compound  system  functional  excess potential energy over the defect-free crystal at t = 293.91 fs [eV]
Si3N4  N PKA, β-Si3N4, PKA on a threefold axis and bonded to 3 Si, 182-atom supercell, 0 K, recoil direction ~3° from [11-20], 22° from the direction to a bonded neighbor, impact parameter 0.2 Å with the N atom 4.8 Å ahead, single trajectory, PKA energy 32.6 eV  r2SCAN molecular dynamics  15.69